Relaxed structures from a DFT study of Be on In's site next to O on P's site in InP (F-43m)

They can include metastable forms and reference structures, such as a clean host or a free molecule. Learned potentials proposed many of the starting structures, and made any amorphous part.

A periodic cell (BeIn127OP127), relaxed in r2SCAN:
256
Lattice="-11.8135 11.8135 11.8135 11.8135 -11.8135 11.8135 11.8135 11.8135 -11.8135" pbc="T T T"
In 8.949 12.041 -8.95
P 10.347 10.43 -7.487
P 7.396 7.4 -7.397
P 13.267 7.437 -7.431
P 7.384 13.327 -7.386
In 8.878 8.923 -5.976
In 5.913 5.921 -5.913
In 11.815 5.939 -5.935
In 5.918 11.817 -5.919
P 10.328 7.422 -4.469
P 7.374 4.434 -4.43
P 13.288 4.449 -4.446
P 4.424 7.374 -4.425
P 7.392 10.34 -4.443
P 4.434 13.288 -4.435
In 11.815 2.966 -2.963
In 8.858 5.929 -2.978
In 14.775 5.902 -2.957
In 5.91 8.857 -2.963
In 11.811 8.862 -2.961
In 2.955 11.809 -2.956
In 8.862 11.814 -2.955
In 2.953 17.716 -2.954
In 17.788 2.935 -2.891
In 5.893 2.956 -2.946
In 2.946 5.888 -2.947
In 5.899 14.764 -2.943
P 7.384 1.482 -1.478
P 13.288 1.481 -1.482
P 4.376 4.382 -1.455
P 10.332 4.444 -1.493
P 16.256 4.421 -1.474
P 1.472 7.375 -1.472
P 7.364 7.367 -1.476
P 13.292 7.382 -1.485
P 4.431 10.329 -1.479
P 10.332 10.331 -1.475
P 1.477 13.287 -1.478
P 7.383 13.286 -1.474
P 4.425 16.242 -1.47
P 1.481 19.19 -1.482
P 19.299 1.466 -1.384
In 11.814 0.001 0.001
In 17.732 0.001 0.001
In 2.882 2.85 -0.013
In 8.862 2.961 -0.005
In 14.767 2.95 0.001
In -0.002 5.894 0.001
In 5.874 5.878 -0.003
In 11.811 5.908 -0.007
In 2.951 8.853 0.002
In 8.846 8.85 -0.003
In -0.002 11.812 0.001
In 5.905 11.807 0.002
In 2.951 14.763 0.006
In 0.006 17.715 -0.007
P 7.384 -1.478 1.482
P 13.288 -1.482 1.481
P 19.299 -1.384 1.466
P 4.434 1.468 1.468
P 10.335 1.478 1.478
P 16.248 1.478 1.478
P 1.383 4.327 1.466
P 7.38 4.43 1.476
P 13.286 4.43 1.473
P 4.391 7.344 1.484
P -1.479 7.378 1.478
P 10.333 7.381 1.473
P 1.481 10.339 1.481
P 7.368 10.32 1.481
P -1.479 13.291 1.478
P 4.431 13.287 1.48
P 1.477 16.242 1.482
P -1.469 19.192 1.468
O -1.793 1.793 1.792
In 2.882 -0.013 2.85
In 0.012 20.745 2.85
In 17.788 -2.89 2.935
In -0.228 2.864 2.864
In 5.903 2.946 2.946
In 2.89 5.838 2.935
In 14.755 5.913 2.95
In 11.807 8.862 2.949
In -2.947 17.723 2.946
In 11.815 -2.963 2.966
In 5.893 -2.946 2.956
In 8.862 -0.005 2.961
In 14.767 0.001 2.95
In 11.81 2.957 2.957
In 17.692 2.974 2.974
In -2.975 5.934 2.974
In 8.855 5.909 2.955
In 5.884 8.836 2.955
In -0.002 8.859 2.95
In -2.958 11.816 2.957
In 2.962 11.811 2.966
In 8.852 11.808 2.951
In 0.004 14.764 2.961
In 5.903 14.769 2.957
In 2.945 17.733 2.956
P 1.383 1.466 4.326
P 7.374 -4.43 4.434
P 13.289 -4.446 4.449
P 4.376 -1.454 4.382
P 10.332 -1.493 4.444
P 16.256 -1.474 4.421
P 7.38 1.476 4.43
P 13.286 1.473 4.43
P -1.515 4.428 4.428
P 4.413 4.417 4.417
P 10.334 4.437 4.437
P 16.221 4.444 4.444
P -4.445 7.406 4.444
P 1.473 7.37 4.421
P 7.379 7.384 4.438
P 13.282 7.387 4.429
P -1.474 10.34 4.43
P 4.445 10.338 4.449
P 10.331 10.336 4.428
P -4.438 13.292 4.437
P 1.492 13.294 4.444
P 7.382 13.289 4.433
P -1.477 16.246 4.43
P 4.429 16.252 4.434
In 2.89 2.935 5.838
In 5.912 -5.913 5.92
In 11.816 -5.935 5.939
In 8.858 -2.978 5.929
In 14.776 -2.957 5.902
In 2.946 -2.947 5.888
In -0.002 0.001 5.894
In 5.874 -0.003 5.878
In 11.811 -0.006 5.908
In -2.975 2.974 5.934
In 8.855 2.956 5.909
In 14.755 2.95 5.913
In -5.914 5.913 5.913
In -0.004 5.895 5.895
In 5.892 5.9 5.9
In 11.81 5.918 5.918
In -2.951 8.871 5.913
In 2.956 8.85 5.902
In 8.856 8.868 5.92
In -5.919 11.816 5.918
In 0.006 11.815 5.908
In 5.935 11.811 5.939
In -2.956 14.771 5.909
In 2.977 14.768 5.929
P 4.391 1.484 7.344
P 7.396 -7.397 7.4
P 13.267 -7.431 7.437
P 10.328 -4.469 7.422
P 4.424 -4.425 7.374
P 1.471 -1.472 7.375
P 7.364 -1.476 7.367
P 13.292 -1.484 7.382
P -1.479 1.478 7.378
P 10.333 1.473 7.381
P -4.445 4.444 7.405
P 1.473 4.421 7.37
P 7.379 4.438 7.384
P 13.282 4.429 7.387
P -7.388 7.387 7.387
P -1.476 7.378 7.378
P 4.439 7.388 7.388
P 10.339 7.402 7.402
P -4.43 10.344 7.387
P 1.483 10.334 7.382
P 7.431 10.359 7.437
P -7.403 13.287 7.402
P -1.474 13.293 7.381
P 4.468 13.298 7.422
In 5.884 2.955 8.836
In 8.878 -5.976 8.923
In 5.91 -2.963 8.856
In 11.811 -2.96 8.862
In 2.951 0.002 8.853
In 8.846 -0.003 8.85
In 11.807 2.949 8.862
In -0.002 2.951 8.859
In -2.951 5.913 8.871
In 2.956 5.902 8.85
In 8.856 5.92 8.868
In -5.904 8.86 8.86
In 0.004 8.858 8.858
In 5.925 8.867 8.867
In 11.816 8.885 8.885
In -8.886 11.81 8.885
In -2.95 11.819 8.862
In 2.96 11.815 8.862
In 8.963 11.801 8.931
P 7.392 -4.443 10.34
P 4.431 -1.479 10.329
P 10.332 -1.475 10.331
P 1.481 1.481 10.338
P 7.368 1.481 10.32
P -1.474 4.43 10.34
P 4.445 4.449 10.337
P 10.331 4.428 10.336
P -4.43 7.387 10.344
P 1.483 7.382 10.334
P -7.378 10.332 10.331
P -1.475 10.335 10.335
P 4.438 10.341 10.341
P 10.347 -7.487 10.43
P 7.431 7.437 10.359
P 10.533 10.462 10.462
P -10.463 13.093 10.462
Be -11.462 11.461 11.461
In 5.917 -5.918 11.816
In 2.955 -2.956 11.809
In 8.862 -2.954 11.814
In -0.002 0.001 11.812
In 5.904 0.002 11.807
In -2.958 2.957 11.816
In 2.962 2.967 11.811
In 8.852 2.951 11.808
In -5.919 5.918 11.817
In 0.006 5.908 11.815
In 5.935 5.939 11.811
In -8.886 8.885 11.81
In -2.95 8.862 11.819
In 2.96 8.862 11.815
In 8.963 8.931 11.801
In -5.902 11.807 11.807
In 8.949 -8.949 12.041
P -10.463 10.462 13.093
P 7.384 -7.385 13.327
P 4.434 -4.435 13.288
P 1.477 -1.478 13.287
P 7.383 -1.474 13.286
P -1.479 1.478 13.291
P 4.431 1.48 13.286
P -4.438 4.437 13.292
P 1.492 4.444 13.294
P 7.382 4.433 13.289
P -7.403 7.402 13.287
P -1.474 7.381 13.294
P 4.468 7.422 13.298
In 5.899 -2.943 14.763
In 2.951 0.006 14.763
In 0.004 2.961 14.764
In 5.903 2.957 14.769
In -2.956 5.909 14.771
In 2.977 5.929 14.768
P 4.425 -1.47 16.242
P 1.477 1.482 16.242
P -1.477 4.43 16.246
P 4.429 4.434 16.252
In 2.953 -2.954 17.716
In 0.006 -0.007 17.715
In -2.947 2.946 17.723
In 2.945 2.956 17.733
P 1.481 -1.482 19.19
P -1.469 1.468 19.192
In 0.012 2.85 20.745
